First-principles data

Within ωB97M-V//ωB97X-D3(BJ), the gas-phase protolysis Ti(CH3)2Cp2 + CH3OH → Ti(CH3O)(CH3)2Cp + CpH is found to have an Eckart transmission coefficient for the highest-energy transition state at 100 °C of 3, an Eckart transmission coefficient for the highest-energy transition state at 200 °C of 1.9, an Eckart transmission coefficient for the highest-energy transition state at 300 °C of 1.5 and an Eckart transmission coefficient for the highest-energy transition state at 400 °C of 1.4.